Calculated properties

Within r²SCAN, the (20-21) surface of MoBe2 in P63/mmc is found to have an E_surf of 3.3 J/m^2.

Zn4Mn3Ti3O16 in R32 was studied in HSE06, where its computed band gap Eg equals 3.8 eV.

Within r2SCAN+rVV10, AlIMgTe2 in I-42d, #122 is found to have a B0 of 27 GPa.

A neutral Te vacancy in Sr5As2Te2 in Cmcm (Te-rich) was studied in r2SCAN+rVV10, where its energy of formation equals 4.3 eV.